Zr transport along the coincidence interface of Mo(110) with TiN(111), Ti-terminated, domain-matched at 14:13 surface unit cells, 0.8° twist, TiN carrying strains of 0.2% and -2.7% by r2SCAN meta-GGA (remark: this method missed its lab check; an idealized interface) => relative energy of substitutional Zr, referenced to the most stable Zr state there 0.00 eV, energy of the Zr_Mo–V_Mo pair relative to the most stable Zr state there 2.40 eV
zirconium diffusion along the (10-12)[1-210] symmetric tilt grain boundary in hexagonal close-packed ruthenium by RPBE (remark: the same calculation in r2SCAN missed its lab check) => relative energy of substitutional Zr, referenced to the most stable Zr state there 0.00 eV, energy of the Zr_Ru–V_Ru pair relative to the most stable Zr state there 1.18 eV